Computed values

| formula | space group | theory | remark | TO phonon frequency at Γ [cm^-1] | experiment |
|---|---|---|---|---|---|
| LiNiPO₄ (lithium nickel phosphate) | Pnma, #62 | DFT-PBE | the highest polar mode's | 1070 | - |
| cubic perovskite potassium cobalt trifluoride | - | BLYP | the highest polar mode's | 205 | - |
| BN | F-43m | MS2 | - | 1085 | zone-centre TO phonon 1054.7 cm⁻¹ (cubic, zero-pressure intercept of linear pressure fit, Raman spectroscopy) |
| wurtzite aluminium nitride | - | r2SCAN+D4 | the highest polar mode's | 685 | zone-centre TO phonon 667 cm⁻¹ (wurtzite, E1, Raman scattering) |
| rhombohedral Bi2Te3 | R-3m | DFT-PBE | the highest polar mode's | 129 | - |
| rock-salt NaCl | Fm-3m | DFT-HSE06 | - | 157 | zone-centre TO phonon 164 cm⁻¹ (cubic) |
| rock-salt BaO | Fm-3m | revPBE | - | 54.6 | zone-centre TO phonon 4.32 THz (rock salt, 300 K, inelastic neutron scattering) |
| ceria (CeO2) | Fm-3m | HSEsol | - | 282 | zone-centre TO phonon 274 cm⁻¹ (fluorite) |
| MgFe2O4 | Imma | PBE+U | the highest polar mode's | 639 | - |
| corundum-type Ta₂Mg₄O₉ | P3̄c1, #165 | r2SCAN0 | the highest polar mode's | 795 | - |
| rock-salt EuS | Fm-3m | BEEF-vdW | - | 177 | zone-centre TO phonon 186.5 cm⁻¹ (cubic, 2 K, IR measurement) |
| SrBi₂Nb₂O₉ (strontium bismuth niobium oxide) | Cmc2₁, #36 | DFT-PBE | the highest polar mode's | 843 | - |